Computed values

[HSE06+D3(BJ)] O vacancy near the a-Al₂O₃/SnO(001) interface, 1.1 Å into the amorphous Al2O3 from interface 1 (remark: one site in one model; shallow levels aren't counted): stable charge across the gap of SnO = 0.00 e